Simulation summary

At the ωB97M-V//ωB97X-D3(BJ) level, the gas-phase ion-pair formation e⁻ + Mo(CF3)F5 → MoF5⁻ + CF3⁺ + e⁻ (remark: not checked against measurements; far from the other functionals) shows a thermochemical threshold energy at 0 K of 6.39 eV.

At the r2SCAN-D4//ωB97X-D3(BJ) level, the gas-phase dissociative electron attachment e⁻ + SnCl3(SMe) → SnCl2(SMe)⁻ + Cl (remark: not checked against measurements) shows a thermochemical threshold energy at 0 K of 0.00 eV.

At the CCSD(T)//ωB97X-D3(BJ) level, the polar dissociation of an isolated RuH2(CO) molecule to RuH2⁻ and CO⁺ by electron impact (remark: not checked against measurements) shows a thermochemical threshold energy at 0 K of 15.45 eV.

According to B2GP-PLYP-D3(BJ)//ωB97X-D3(BJ), the In(O2CH)2⁺ + O2CH⁻ channel in the electron-impact ion-pair dissociation of gas-phase In(O2CH)3 (remark: not checked against measurements) has a thermochemical threshold energy at 0 K of 8.17 eV.